Computed values

| compound | space group | theory | result |
|---|---|---|---|
| cubic CaV₂Al₂₀ | Fd3̄m | r2SCAN | plasma frequency 2.71 eV; rms Fermi velocity 3.83 ×10⁵ m/s; resistivity times mean free path 28.5 ×10⁻¹⁶ Ω m² |
| rhombohedral Sc₄RuRh₂Sn | R3̄m | r2SCAN | mean interband ε2 from 800 to 2500 nm 42 |
| monoclinic Ba₅Sb₂ | C2/c | r2SCAN+rVV10 | mean Bader basin volume (Ba) 43.3 Å³; mean Bader basin volume (Sb) 57.7 Å³ |
| SrPd2Sb2 | P21/m | r2SCAN | resistivity times mean free path along worst axis 43.6 ×10⁻¹⁶ Ω m² |
| tetragonal SmRe₄Si₂ | P4₂/mnm | r2SCAN | states at Fermi level with spin-orbit coupling 0.50 per eV per atom |
| rhombohedral Na₂HgGeBr₆ | R3 | r2SCAN+rVV10 | distance to the next valence band 0.81 eV |
| monoclinic Zr₂Au | C2/m | r2SCAN | nearest neighbours (Zr–Au) 2.91 Å |
| tetragonal Y₂TiPt₄Ge₃ | P4̄m2 | r2SCAN | volume 18 Å³/atom |